Computed values

compound, space group, system, theory, remark, bulk modulus [GPa], observed
orthorhombic ordered Mg0.8Hg0.2Te, Imm2, -, DFT (LDA), doubtful: the cell isn't fully relaxed, 38, -
rhombohedral Sc2SeTe2, R3m, -, DFT (LDA), -, 36, -
ZrGe3O8, Cmmm, -, DFT (LDA), -, 238, -
InGa2Al3Sb6, P31m, -, PET-MAD-S 1.6 (machine-learned potential), -, 49, -
theta-Ga2Cu, P4/mmm, on the lattice of Al2Cu, PET-OMat-S (machine-learned potential), -, 84, -
trigonal In3PSb2, P3m1, -, DFT (PBEsol), -, 48, -
orthorhombic Co2InNi intermetallic, Cmmm, -, MACE-MPA-0 (machine-learned potential), -, 161, -
monoclinic NiPt3GeSi3, Pm, -, PET-OMat-S (machine-learned potential), -, 159, -
monoclinic In3BAs4, Pm, -, PET-OMat-S (machine-learned potential), -, 55, -
rhombohedral Al4P2AsSb, R3m, -, GFN1-xTB (tight binding), -, 69, -
β-LiPb, Pm-3m, -, DFT (r2SCAN), -, 35, -
Co3Fe, Pm-3m, on the lattice of Pt3Fe, EAM (force field), -, 78, -
cubic Pd, Fm-3m, -, DFT (PBE), -, 171, bulk modulus = 193 GPa (compressibility)
triclinic ZrGeSi2N4O2, P1, -, MACE-MPA-0 (machine-learned potential), -, 91, -
SnSiN2O, Cc, -, SevenNet-0+D3(BJ) (machine-learned potential), -, 67, -
monoclinic ordered Sn0.75Si0.25O2, P2, -, rigid-ion Morse (force field), -, 215, -
trigonal Ge2Al2Se5, P-3m1, -, DFT (LDA), -, 44, -
trigonal Cd3SeTe2, P3m1, on the lattice of Hg3SeTe2, PET-OMat-S+D3(BJ) (machine-learned potential), -, 38, -
trigonal scandium yttrium aluminum nitride Sc3Y2AlN6, P3m1, -, PET-MAD-S 1.6 (machine-learned potential), -, 130, -
monoclinic B6P5As, Cm, -, GFN1-xTB (tight binding), -, 161, -
GeHf5N8, Pm, -, PET-OMat-S+D3(BJ) (machine-learned potential), -, 138, -
cubic rubidium potassium magnesium fluoride RbKMg2F6, Fm-3m, -, SevenNet-l3i5 (machine-learned potential), -, 65, -
CaMgTi2P4, P4/mmm, -, DFT (PBE), -, 90, -
rhombohedral gold gallium selenide AuGaSe2, R3m, -, MACE-MPA-0 (machine-learned potential), -, 33, -
rhombohedral TaTiCSi, R3m, -, MACE-MPA-0 (machine-learned potential), -, 166, -
rhombohedral Al3Ga2P3As2, R3m, -, GFN1-xTB (tight binding), -, 66, -
rhombohedral AlCuC2O6, R-3, -, DFT (r2SCAN), -, 110, -
monoclinic HfZrSiGe, Pm, -, PET-MAD-S 1.6 (machine-learned potential), -, 129, -
tetragonal Ga3SbAs2, I-4m2, -, DFT (LDA), -, 65, -
tetragonal barium zirconium telluride Ba2ZrTe4, I4/mmm, -, PET-OMat-S (machine-learned potential), -, 36, -
rocksalt GeS, -, -, SCAN, -, 71, "GeS (alpha-SnS type, Pnma): bulk modulus = 40.7 GPa"
Ag6GeCrS8, Pm, -, PET-OMat-S (machine-learned potential), -, 52, -